First-principles data

Crystal & System & Method & Remark & Solute segregation energy to the lowest-energy site from a substitutional site in bulk Rh (negative if bound) [eV] \\
\hline
Al at the Σ9 (221)[1-10] symmetric tilt grain boundary in fcc Rh & one solute atom per 0.87 nm² & DFT (r2SCAN) & this method missed its lab check & -0.09 \\